First-principles data

Calculations on TaOsP (Pnma) with r2SCAN yield a net magnetic moment μ of 0.00 μB per atom. Calculations on Li2PtH3 (Immm) with r2SCAN yield a net magnetic moment μ of 0.00 μB per atom. Calculations on trigonal Cr2PtSe6 (P-31m) with r2SCAN+rVV10 yield a net magnetic moment μ of 0.54 μB per atom. Calculations on tetragonal Sn4MgSe5 (I4/m) with r2SCAN+rVV10 yield a net magnetic moment μ of 0.00 μB per atom. With r2SCAN, we obtain for monoclinic Ca2SrBa2Ge2N6 (C2/m) a net magnetic moment μ of 0.00 μB per atom. Calculations on monoclinic CuNi3P8 (C2/m) with r2SCAN yield a net magnetic moment μ of 0.00 μB per atom. With r2SCAN, we obtain for TlBaAlTa2Si2O12 (P212121) a net magnetic moment μ of 0.00 μB per atom. Calculations on monoclinic Cs2Hf3O8 (C2/m) with HSE06 yield a net magnetic moment μ of 0.00 μB per atom. With B3LYP, we obtain for cubic TaIn3Se4 (I-43m) a net magnetic moment μ of 0.00 μB per atom. Calculations on trigonal In4Se5 (P-3m1) with r2SCAN yield a net magnetic moment μ of 0.00 μB per atom. With r2SCAN+rVV10, we obtain for monoclinic Ca2Sr2Li2Ge2Te4Se3 (Cm) a net magnetic moment μ of 0.00 μB per atom. Calculations on orthorhombic aluminum monophosphide (Pbam) with r2SCAN yield a net magnetic moment μ of 0.00 μB per atom. With r2SCAN, we obtain for monoclinic Zr4C3 (C2/c) a net magnetic moment μ of 0.00 μB per atom. Calculations on orthorhombic WTiO2 (Pmn2_1) with r2SCAN (remark: the magnetic order is undecided) yield a net magnetic moment μ of 0.04 μB per atom. With r2SCAN, we obtain for LiBiS2 (P3m1) a net magnetic moment μ of 0.00 μB per atom. With r2SCAN+rVV10, we obtain for monoclinic Ag2Tl2TeS (P2_1/m) a net magnetic moment μ of 0.00 μB per atom.